Simulation summary

B2GP-PLYP-D3(BJ)//ωB97X-D3(BJ) predicts that the gas-phase dissociative ionization e⁻ + PtHMe(cod) → PtMe(cod) + H⁺ + 2 e⁻ (cod: 1,5-cyclooctadiene) (remark: not checked against measurements) has a reaction threshold energy from thermochemistry at 0 K of 17.03 eV. PBE0-D3(BJ)//ωB97X-D3(BJ) gives the gas-phase ion-pair formation e⁻ + MgCp(NHtBu) → Mg(NHtBu)⁺ (rearranged) + Cp⁻ + e⁻ (remark: not checked against measurements) a reaction threshold energy from thermochemistry at 0 K of 8.41 eV. PBE0-D3(BJ)//ωB97X-D3(BJ) predicts that the gas-phase dissociative electron attachment e⁻ + Pt(OH)(dmap) → Pt(dmap)⁻ (rearranged) + OH (dmap: 1-dimethylamino-2-propoxo) (remark: not checked against measurements) has a reaction threshold energy from thermochemistry at 0 K of 2.73 eV. PBE0-D3(BJ)//ωB97X-D3(BJ) predicts that the gas-phase ion-pair formation e⁻ + WCl5(SMe) → WCl5⁻ + SMe⁺ (rearranged) + e⁻ (remark: not checked against measurements) has a reaction threshold energy from thermochemistry at 0 K of 6.16 eV. CCSD(T)//ωB97X-D3(BJ) gives the gas-phase dissociative electron attachment e⁻ + BMe2(CH2tBu) → BMe(CH2tBu)⁻ + CH3 (remark: not checked against measurements) a reaction threshold energy from thermochemistry at 0 K of 3.99 eV. PBE0-D3(BJ)//ωB97X-D3(BJ) predicts that the gas-phase ion-pair formation e⁻ + Hf(NHMe)(NMe2)3 → Hf(NMe2)3⁺ + NHMe⁻ + e⁻ (remark: not checked against measurements) has a reaction threshold energy from thermochemistry at 0 K of 9.12 eV. CCSD(T)//ωB97X-D3(BJ) gives the gas-phase dissociative ionization e⁻ + InMe2(NEtMe) → InMe(NEtMe) + CH3⁺ + 2 e⁻ (remark: not checked against measurements) a reaction threshold energy from thermochemistry at 0 K of 12.54 eV. PBE0-D3(BJ)//ωB97X-D3(BJ) gives the gas-phase dissociative electron attachment e⁻ + Ga(NH2)(NHtBu)2 → Ga(NHtBu)2⁻ + NH2 (remark: not checked against measurements) a reaction threshold energy from thermochemistry at 0 K of 2.14 eV.